crystal & symmetry & case & functional & result \\
\hline
SnReSSe$_{3}$ & Pm & - & DFT-PBEsol & density of states within about 0.2 eV of the Fermi energy 0.591 states/eV per atom; spin polarization near the Fermi level 31.04 %; max. atomic spin moment m$_{s}$ 0.836 μB \\
Mg$_{6}$Rh$_{2}$Pt & P$\bar{3}$m1 & ε$_{biax}$ = +1% in the (0001) plane & DFT-PBEsol & density of states within about 0.2 eV of the Fermi energy 0.302 states/eV per atom; strain-induced change in total energy 1.966 meV per atom; average in-plane normal stress (+ tensile, − compressive) 1.955 GPa \\
Mg4Pt3Al & P4/mmm & on the lattice of Mg4Pt3In & DFT-PBEsol & density of states within about 0.2 eV of the Fermi energy 0.326 states/eV per atom \\
HfTa4Mo & Amm2 & on the lattice of Ta4NbMo & DFT-PBEsol & density of states within about 0.2 eV of the Fermi energy 1.283 states/eV per atom \\